First-principles data

Ge3SSeTe, two-dimensional crystal; rev-vdW-DF2; a: 3.851 Å; vertical height h between the lowest and highest atoms: 8.970 Å
ordered In0.5Al0.5Sb [I-42d, No. 122], Sn-for-Sb substitution, substituted fraction x = 1/16; DFT-PBEsol; a: 6.380 Å; unit-cell parameter c: 12.51 Å; average distance from the dopant site to its 4 nearest neighbors: 2.712 Å; relative change in mean atomic volume: 0.018 %